Formula, System, Theory, Remark, Result
chromium–technetium neutral-atom pair in isolation, "lowest electronic state found, relative to the separate atoms", scalar-relativistic Hartree-Fock, not checked against measurements, interaction energy ΔE_int at 1.2 Å 39.88 eV; interaction energy ΔE_int at 1.3 Å 25.64 eV; interaction energy ΔE_int at 1.4 Å 17.09 eV; interaction energy ΔE_int at 1.5 Å 12.00 eV; interaction energy ΔE_int at 1.6 Å 8.793 eV; interaction energy ΔE_int at 1.8 Å 4.925 eV
sodium–titanium neutral-atom pair in isolation, "lowest electronic state found, relative to the separate atoms", scalar-relativistic r²SCAN, not checked against measurements, interaction energy ΔE_int at 0.4 Å 1071.7 eV; interaction energy ΔE_int at 0.45 Å 765.4 eV; interaction energy ΔE_int at 0.5 Å 555.3 eV; interaction energy ΔE_int at 0.6 Å 311.8 eV
nickel–bromine neutral-atom pair in isolation, "lowest electronic state found, relative to the separate atoms", scalar-relativistic r²SCAN, not checked against measurements, interaction energy ΔE_int at 2 Å -3.235 eV
niobium–tungsten neutral-atom pair in isolation, "lowest electronic state found, relative to the separate atoms", scalar-relativistic Hartree-Fock, not checked against measurements, interaction energy ΔE_int at 0.8 Å 615.0 eV; interaction energy ΔE_int at 0.9 Å 367.4 eV; interaction energy ΔE_int at 1 Å 221.3 eV
sulfur–argon neutral-atom pair in isolation, "lowest electronic state found, relative to the separate atoms", scalar-relativistic ωB97M-V, not checked against measurements, interaction energy ΔE_int at 0.45 Å 939.6 eV; interaction energy ΔE_int at 0.5 Å 704.8 eV; interaction energy ΔE_int at 0.6 Å 428.6 eV; interaction energy ΔE_int at 0.7 Å 282.8 eV; interaction energy ΔE_int at 0.8 Å 192.5 eV; interaction energy ΔE_int at 0.9 Å 128.3 eV
lithium–indium neutral-atom pair in isolation, "lowest electronic state found, relative to the separate atoms", scalar-relativistic LDA, not checked against measurements, interaction energy ΔE_int at 0.1 Å 9838.3 eV; interaction energy ΔE_int at 0.125 Å 6780.9 eV; interaction energy ΔE_int at 0.15 Å 4932.1 eV; interaction energy ΔE_int at 0.2 Å 2927.6 eV; interaction energy ΔE_int at 0.25 Å 1886.9 eV; interaction energy ΔE_int at 0.3 Å 1256.7 eV
an isolated pair of neutral Cr and Br atoms, "lowest electronic state found, relative to the separate atoms", scalar-relativistic Hartree-Fock, not checked against measurements, interaction energy ΔE_int at 2 Å -0.740 eV
carbon–manganese neutral-atom pair in isolation, "lowest electronic state found, relative to the separate atoms", scalar-relativistic ωB97M-V, not checked against measurements, interaction energy ΔE_int at 1.4 Å -1.628 eV
oxygen–magnesium neutral-atom pair in isolation, "lowest electronic state found, relative to the separate atoms", scalar-relativistic PBE0, not checked against measurements, interaction energy ΔE_int at 0.07 Å 12394.8 eV; interaction energy ΔE_int at 0.1 Å 7348.0 eV; interaction energy ΔE_int at 0.125 Å 5156.4 eV; interaction energy ΔE_int at 0.15 Å 3805.5 eV; interaction energy ΔE_int at 0.2 Å 2302.1 eV; interaction energy ΔE_int at 0.25 Å 1507.5 eV
an isolated pair of neutral Be and F atoms, "lowest electronic state found, relative to the separate atoms", scalar-relativistic Hartree-Fock, not checked against measurements, interaction energy ΔE_int at 0.6 Å 71.75 eV; interaction energy ΔE_int at 0.7 Å 37.27 eV; interaction energy ΔE_int at 0.8 Å 17.44 eV; interaction energy ΔE_int at 0.9 Å 6.340 eV; interaction energy ΔE_int at 1 Å 0.285 eV; interaction energy ΔE_int at 1.1 Å -2.873 eV
an isolated pair of neutral O and La atoms, "lowest electronic state found, relative to the separate atoms", scalar-relativistic PBE0, not checked against measurements; the basis may hold a barely bound electron too tightly, interaction energy ΔE_int at 0.35 Å 2288.2 eV
scandium–indium neutral-atom pair in isolation, "lowest electronic state found, relative to the separate atoms", scalar-relativistic Hartree-Fock, not checked against measurements, interaction energy ΔE_int at 0.3 Å 6943.8 eV; interaction energy ΔE_int at 0.35 Å 4678.7 eV; interaction energy ΔE_int at 0.4 Å 3283.6 eV; interaction energy ΔE_int at 0.45 Å 2379.5 eV; interaction energy ΔE_int at 0.5 Å 1774.7 eV; interaction energy ΔE_int at 0.6 Å 1021.7 eV
an isolated pair of neutral Sn and Cs atoms, "lowest electronic state found, relative to the separate atoms", scalar-relativistic r²SCAN, not checked against measurements, interaction energy ΔE_int at 2.4 Å 1.539 eV; interaction energy ΔE_int at 2.6 Å 0.219 eV; interaction energy ΔE_int at 2.8 Å -0.779 eV; interaction energy ΔE_int at 3 Å -1.337 eV
zirconium–lutetium neutral-atom pair in isolation, "lowest electronic state found, relative to the separate atoms", scalar-relativistic PBE0, not checked against measurements, interaction energy ΔE_int at 0.35 Å 9574.5 eV; interaction energy ΔE_int at 0.4 Å 6556.2 eV; interaction energy ΔE_int at 0.45 Å 4616.0 eV; interaction energy ΔE_int at 0.5 Å 3279.6 eV; interaction energy ΔE_int at 0.6 Å 1705.2 eV; interaction energy ΔE_int at 0.7 Å 960.9 eV
zinc–germanium neutral-atom pair in isolation, "lowest electronic state found, relative to the separate atoms", scalar-relativistic ωB97M-V, not checked against measurements, interaction energy ΔE_int at 1.2 Å 39.84 eV; interaction energy ΔE_int at 1.3 Å 25.46 eV; interaction energy ΔE_int at 1.4 Å 16.33 eV; interaction energy ΔE_int at 1.5 Å 10.40 eV; interaction energy ΔE_int at 1.6 Å 6.492 eV; interaction energy ΔE_int at 1.8 Å 2.180 eV
manganese–rhodium neutral-atom pair in isolation, "lowest electronic state found, relative to the separate atoms", scalar-relativistic MP2, not checked against measurements, interaction energy ΔE_int at 1.6 Å 3.733 eV; interaction energy ΔE_int at 1.8 Å 0.549 eV; interaction energy ΔE_int at 2 Å -1.107 eV
hydrogen–krypton neutral-atom pair in isolation, "lowest electronic state found, relative to the separate atoms", scalar-relativistic r²SCAN, not checked against measurements, interaction energy ΔE_int at 0.25 Å 468.6 eV; interaction energy ΔE_int at 0.3 Å 314.5 eV; interaction energy ΔE_int at 0.35 Å 223.5 eV; interaction energy ΔE_int at 0.4 Å 165.4 eV; interaction energy ΔE_int at 0.45 Å 125.4 eV; interaction energy ΔE_int at 0.5 Å 96.41 eV
germanium–gold neutral-atom pair in isolation, "lowest electronic state found, relative to the separate atoms", scalar-relativistic Hartree-Fock, not checked against measurements, interaction energy ΔE_int at 0.35 Å 8719.9 eV; interaction energy ΔE_int at 0.4 Å 5980.1 eV; interaction energy ΔE_int at 0.45 Å 4226.5 eV; interaction energy ΔE_int at 0.5 Å 3028.1 eV; interaction energy ΔE_int at 0.6 Å 1586.7 eV; interaction energy ΔE_int at 0.7 Å 888.5 eV
magnesium–antimony neutral-atom pair in isolation, "lowest electronic state found, relative to the separate atoms", scalar-relativistic PBE0, not checked against measurements, interaction energy ΔE_int at 1.2 Å 46.52 eV; interaction energy ΔE_int at 1.3 Å 32.22 eV; interaction energy ΔE_int at 1.4 Å 22.79 eV; interaction energy ΔE_int at 1.5 Å 16.31 eV; interaction energy ΔE_int at 1.6 Å 11.50 eV; interaction energy ΔE_int at 1.8 Å 5.386 eV
germanium–bismuth neutral-atom pair in isolation, "lowest electronic state found, relative to the separate atoms", scalar-relativistic r²SCAN, not checked against measurements, interaction energy ΔE_int at 0.8 Å 594.2 eV; interaction energy ΔE_int at 0.9 Å 364.2 eV; interaction energy ΔE_int at 1 Å 225.3 eV
carbon–platinum neutral-atom pair in isolation, "lowest electronic state found, relative to the separate atoms", scalar-relativistic PBE0, not checked against measurements, interaction energy ΔE_int at 0.2 Å 7373.4 eV; interaction energy ΔE_int at 0.25 Å 4534.3 eV; interaction energy ΔE_int at 0.3 Å 2966.4 eV; interaction energy ΔE_int at 0.35 Å 1999.5 eV; interaction energy ΔE_int at 0.4 Å 1385.9 eV; interaction energy ΔE_int at 0.45 Å 988.8 eV
an isolated pair of neutral Si and Ti atoms, "lowest electronic state found, relative to the separate atoms", scalar-relativistic Hartree-Fock, not checked against measurements, interaction energy ΔE_int at 0.15 Å 10712.6 eV; interaction energy ΔE_int at 0.2 Å 6131.1 eV; interaction energy ΔE_int at 0.25 Å 3887.0 eV; interaction energy ΔE_int at 0.3 Å 2670.5 eV; interaction energy ΔE_int at 0.35 Å 1834.8 eV; interaction energy ΔE_int at 0.4 Å 1285.3 eV
iridium–bismuth neutral-atom pair in isolation, "lowest electronic state found, relative to the separate atoms", scalar-relativistic r²SCAN, "not checked against measurements; lacks spin-orbit coupling, which matters here", interaction energy ΔE_int at 1.2 Å 160.3 eV; interaction energy ΔE_int at 1.3 Å 104.1 eV; interaction energy ΔE_int at 1.4 Å 67.35 eV; interaction energy ΔE_int at 1.5 Å 42.53 eV; interaction energy ΔE_int at 1.6 Å 25.78 eV; interaction energy ΔE_int at 1.8 Å 7.691 eV
phosphorus–sulfur neutral-atom pair in isolation, "lowest electronic state found, relative to the separate atoms", scalar-relativistic LDA, not checked against measurements, interaction energy ΔE_int at 0.125 Å 11978.1 eV; interaction energy ΔE_int at 0.15 Å 8748.6 eV; interaction energy ΔE_int at 0.2 Å 5058.8 eV; interaction energy ΔE_int at 0.25 Å 3176.4 eV; interaction energy ΔE_int at 0.3 Å 2145.5 eV; interaction energy ΔE_int at 0.35 Å 1548.5 eV
an isolated pair of neutral Ru and Ir atoms, "lowest electronic state found, relative to the separate atoms", scalar-relativistic PBE0, not checked against measurements, interaction energy ΔE_int at 0.9 Å 401.3 eV; interaction energy ΔE_int at 1 Å 239.4 eV
vanadium–lead neutral-atom pair in isolation, "lowest electronic state found, relative to the separate atoms", scalar-relativistic LDA, "not checked against measurements; lacks spin-orbit coupling, which matters here", interaction energy ΔE_int at 1 Å 185.7 eV; interaction energy ΔE_int at 1.1 Å 123.1 eV; interaction energy ΔE_int at 1.2 Å 82.02 eV; interaction energy ΔE_int at 1.3 Å 53.81 eV; interaction energy ΔE_int at 1.4 Å 34.82 eV; interaction energy ΔE_int at 1.5 Å 22.25 eV
chromium–germanium neutral-atom pair in isolation, "lowest electronic state found, relative to the separate atoms", scalar-relativistic PBE0, not checked against measurements, interaction energy ΔE_int at 2 Å -0.297 eV; interaction energy ΔE_int at 2.2 Å -1.047 eV
krypton–palladium neutral-atom pair in isolation, "lowest electronic state found, relative to the separate atoms", scalar-relativistic MP2, not checked against measurements, interaction energy ΔE_int at 1.6 Å 11.76 eV; interaction energy ΔE_int at 1.8 Å 4.098 eV; interaction energy ΔE_int at 2 Å 1.061 eV; interaction energy ΔE_int at 2.2 Å 0.011 eV; interaction energy ΔE_int at 2.4 Å -0.260 eV
chromium–rubidium neutral-atom pair in isolation, "lowest electronic state found, relative to the separate atoms", scalar-relativistic Hartree-Fock, not checked against measurements, interaction energy ΔE_int at 2 Å 4.371 eV; interaction energy ΔE_int at 2.2 Å 2.635 eV; interaction energy ΔE_int at 2.4 Å 1.661 eV; interaction energy ΔE_int at 2.6 Å 1.057 eV; interaction energy ΔE_int at 2.8 Å 0.657 eV
sulfur–zinc neutral-atom pair in isolation, "lowest electronic state found, relative to the separate atoms", scalar-relativistic LDA, not checked against measurements, interaction energy ΔE_int at 0.5 Å 925.9 eV; interaction energy ΔE_int at 0.6 Å 516.1 eV; interaction energy ΔE_int at 0.7 Å 284.8 eV; interaction energy ΔE_int at 0.8 Å 163.8 eV; interaction energy ΔE_int at 0.9 Å 98.67 eV; interaction energy ΔE_int at 1 Å 61.49 eV
an isolated pair of neutral He and Ni atoms, "lowest electronic state found, relative to the separate atoms", scalar-relativistic ωB97M-V, not checked against measurements, interaction energy ΔE_int at 0.25 Å 762.9 eV; interaction energy ΔE_int at 0.3 Å 490.7 eV; interaction energy ΔE_int at 0.35 Å 327.5 eV; interaction energy ΔE_int at 0.4 Å 226.1 eV; interaction energy ΔE_int at 0.45 Å 161.0 eV; interaction energy ΔE_int at 0.5 Å 117.6 eV
titanium–nickel neutral-atom pair in isolation, "lowest electronic state found, relative to the separate atoms", scalar-relativistic MP2, "not checked against measurements; far from CCSD(T), as second order isn't enough", interaction energy ΔE_int at 1.2 Å 16.03 eV; interaction energy ΔE_int at 1.3 Å 6.506 eV; interaction energy ΔE_int at 1.4 Å 1.081 eV; interaction energy ΔE_int at 1.5 Å -0.308 eV; interaction energy ΔE_int at 1.6 Å -3.140 eV